1. gaseous NbOF2⁻, singlet, anion of: difluorooxoniobium: r2SCAN-D4//ωB97X-D3(BJ) E_el(S = 1) − E_el(S = 0) 0.10 eV
2. gas-phase dissociation AlCl(NMe2)⁻ → AlCl + NMe2⁻: ωB97M-V//ωB97X-D3(BJ) (remark: not checked against measurements) energy of dissociation at 0 K 3.08 eV
3. initially bare Cu(110), after adsorbing 11.2 O per nm², 0.72 nm² cell: RPBE//r2SCAN+rVV10 (remark: a rebuilt layer, which a real surface needn't reach; r2SCAN+rVV10 missed its lab check on level shifts; r2SCAN+rVV10's magnetism here may be an artefact) work function 4.54 eV, work function change upon surface modification 0.24 eV
4. reduced-density amorphous InGaZnO₄ (ρ = 4.75 g cm⁻³), H atom (neighbours Zn at 1.78 Å (which has 3 O), In at 1.97 Å (5 O), Zn at 1.97 Å (3 O); nearest O at 2.72 and 2.74 Å) at an O vacancy holding one H (charge +1; as H on metal; the missing O was bonded to 1 In and 3 Zn; nearest metals Zn at 1.9 Å, In at 1.9 Å, Zn at 2.0 Å, Zn at 3.1 Å and Zn at 3.2 Å): DFT (r2SCAN) (remark: such values missed their lab check, which had only other elements; a learned potential made the glass) C_Q(²H) -0.038 MHz, η_Q 0.81
5. Si₀.₇₅Ge₀.₂₅(001)/SiO₂ heterostructure with the Si₀.₇₅Ge₀.₂₅ epitaxially strained to Si, Si atom (bonded to 1 H at 1.54 Å and 3 Si at 2.35 to 2.37 Å; bonded to the added H; 1.5 Å into the Si0.75Ge0.25 from the interface) at interstitial H (charge -1; 0.5 Å into the Si0.75Ge0.25 from the interface) in a stack: r2SCAN ΔSCF on HSE06 geometries (remark: atoms' shifts narrowly missed their lab check; one small model of the interface; the alloy is an ordered stand-in; the frozen core made Si's shifts 12% too large in test molecules) XPS binding-energy shift of Si 2p from the same atom's defect-free value -0.57 eV
6. the gas-phase dissociation BCl(NH3)⁺ → B(NH3)⁺ + Cl: ωB97M-V//ωB97X-D3(BJ) (remark: not checked against measurements) energy of dissociation at 0 K 4.14 eV
7. Rh substituting for Al at the Σ3 (112)[11̄0] symmetric tilt grain boundary in RhAl with the CsCl structure, one antisite atom per 0.87 nm²: RPBE (remark: not checked against measurements) Rice-Wang change in work of separation per antisite atom, with the antisite atom at its most stable site on either fracture surface (negative = embrittling) 0.43 eV
8. Ni/Si-terminated NiSi(111) with adsorbed P2: rev-vdW-DF2 smallest bond length between P of the adsorbate and Si of the surface 2.23 Å, smallest bond length between P of the adsorbate and Ni of the surface 2.39 Å, intramolecular P–P bond length of the adsorbed species 2.27 Å